[GGA-PBEsol] BeHgS2(100) surface (No. 33), 16.0 Å thin film: electron affinity (EA) = 4.33 eV